First-principles data

formula; functional; shortest distance across [Å]; interface dipole [eV]
Pnma NiGe(011) on P63mc BeO(10-10); r²SCAN+rVV10; 2.12; 0.726
film of P4/mmm NbRu (110) on P63/mmc MoSe2 (0001); r²SCAN+rVV10; 2.59; -0.263